Calculations on monoclinic Ag2BaF6Zn in No. 14 with DFT-r2SCAN yield an electrons per atom (filled shells, Ag 4d) of 9.9, a band centre from the valence band top (filled shells, Ag 4d) of -0.93 eV, an electrons per atom (filled shells, Ba 5p) of 5.9, a band centre from the valence band top (filled shells, Ba 5p) of -10.73 eV, an electrons per atom (filled shells, Zn 3d) of 10 and a band centre from the valence band top (filled shells, Zn 3d) of -3.77 eV.
Calculations on tetragonal Ba2NPtSb in No. 123 with r²SCAN+rVV10 yield a nearest neighbours (Pt–N) of 1.88 Å, a nearest neighbours (Ba–N) of 3.01 Å and a nearest neighbours (Ba–Sb) of 3.55 Å.
Calculations on hexagonal BrCGd2 in No. 194 with DFT-r2SCAN yield a resistivity times mean free path along worst axis of 147 ×10⁻¹⁶ Ω m² and a spin polarisation of current of 22 %.
With DFT-r2SCAN, we obtain for Ta3AsP6O24 in R3 a nearest neighbours (P–O) of 1.49 Å, a nearest neighbours (Ta–O) of 1.94 Å and a nearest neighbours (As–O) of 2.04 Å.